DFT results

Boltzmann equation in r2SCAN+rVV10 gives ordered InSb0.5As0.5 (P-4m2, #115) (remark: without scattering by electrons) a ratio of maximum to minimum directional lattice thermal conductivity at 300 K from the Boltzmann transport equation with the r2SCAN functional of 1.12, a minimum over directions of the lattice thermal conductivity κ_l at 300 K from r2SCAN Boltzmann transport of 11.48 W/(m K) and a direction-averaged lattice thermal conductivity κ_L at 300 K from dispersion-corrected r2SCAN of 12.4 W/(m K).
Boltzmann equation in r2SCAN+rVV10 predicts that Mg2ZnS3 (Cc, #9) has a ratio of maximum to minimum directional lattice thermal conductivity at 300 K from the Boltzmann transport equation with the r2SCAN functional of 1.20, a minimum over directions of the lattice thermal conductivity κ_l at 300 K from r2SCAN Boltzmann transport of 11.56 W/(m K), a r2SCAN Boltzmann-equation mean phonon linewidth relative to frequency at 300 K of 0.90 % and an orientation-averaged phonon thermal conductivity at 300 K from r²SCAN Boltzmann transport calculations of 12.75 W/(m K).
HSE06+D3 predicts that KInSe2 (Fdd2, #43) has an E_form of -1.03 eV atom⁻¹.
r2SCAN gives the (11-21) surface of MgRh6P4 (P-6m2, #187) a specific surface energy of 1.48 J m⁻².